1. Pt2CuGa in No. 65: DFT (PBEsol) average volume per atom 13.8 Å³ per atom
2. YNi2GeAs in No. 107: PET-OMat-S (machine-learned potential) elastic stiffness coefficient c44 56.07 GPa, Voigt-Reuss-Hill Poisson ratio ν_VRH 0.318, polycrystalline P-wave velocity 4.930 km/s, transverse elastic wave velocity in the polycrystal 2.545 km/s, θD^el 335.9 K
3. beta-zirconium molybdate, -0.75% uniaxial strain along [001]: DFT (PBEsol) total (electronic + ionic) dielectric constant 13.6
4. Li3Lu2ScTe6 in No. 162: MACE-MPA-0 (machine-learned potential) average volume per atom 27.1 Å³ per atom
5. HgCdSe2 in Pmc21: OFR2 calculated bandgap 0.00 eV
6. Y3InO6 in No. 146: HSE06 hybrid DFT ρ 5.653 g/cc, mean NN distance 2.189 angstrom, lattice parameter a 5.695 angstrom, lattice parameter c 14.98 angstrom, mean separation ⟨d⟩ between indium and its 6 closest neighbors 2.212 angstrom, mean separation ⟨d⟩ between yttrium and its 6 closest neighbors 2.283 angstrom
7. ordered Sn0.125Si0.875 in No. 146: HSE06 hybrid DFT average volume per atom 19.5 Å³ per atom
8. TiVTaC3 in No. 44: DFT-LDA (remark: doubtful: it includes the strain energy of another functional's geometry) enthalpy of formation -0.71 eV atom⁻¹
9. Fe2As2O7 in No. 12: DFT (PBEsol) lattice parameter a 6.271 angstrom, ρ 4.726 g/cc, cell angle beta (conventional cell) 100.5 degrees
10. K3BP2 in C2/c: r2SCAN meta-GGA enthalpy of formation -0.55 eV atom⁻¹
11. GaAlB2N4 in No. 38, -2.25% biaxial strain in the (001) plane, other dimensions held: DFT (PBEsol) (remark: without LO-TO splitting) top zone-centre optical mode 982 1/cm
12. Rh3NiAl4 in P4/mmm: HSE06 hybrid DFT near-Fermi-level density of states (DOS, window half-width ≈ 0.2 eV) 0.209 states/eV per atom